DFT results

Compound  Symmetry  System  Theory  Remark  Result
monoclinic Ti2ZrMoSe7Te  Pm  -  rev-vdW-DF2  -  electronic density of states near the Fermi level (within about 0.4 eV) 0.521 states/eV per atom
Ca2PtAs2  -  (001) film, about 10 Å thick (on the ordered crystal's own axes), with Bi for the outermost As  r²SCAN  -  electronic density of states near the Fermi level (within about 0.2 eV) 0.381 states/eV per atom
Ti3VC2N2  C2/m  -  r2SCAN+D3(BJ)  -  electronic density of states near the Fermi level (within about 0.2 eV) 0.453 states/eV per atom
NiAs-type IrSn  P63/mmc  (100) surface, slab thickness = 10.0 Å  HSE  doubtful: it includes the strain energy of another functional's geometry  γ_surf 1.6 J/m2